First-principles data

Calculations on a (110)-oriented film of intermetallic MgZrZn2 (around 12 angstroms thick, outermost magnesium swapped out for silver) with r²SCAN yield a WF of 4.40 eV. With PBEsol, we obtain for Si substituting for Ge (site 1 of 2) in YGe2NbO8 [I-4m2] (1 in 8) a substitution energy E_sub of -3.38 eV. Calculations on a neutral O interstitial in Ga2AlP2As [Pmm2] (24-atom cell, from the pure elements) with PBEsol yield an E_f of -1.40 eV. With vdW-DF2, we obtain for a substitutional Zn impurity at the Sn site in intermetallic HfPd9Sn2 [P4/mmm] (1 out of 4) (remark: doubtful: it includes the strain energy of another functional's geometry) a substitution energy E_sub of -0.02 eV.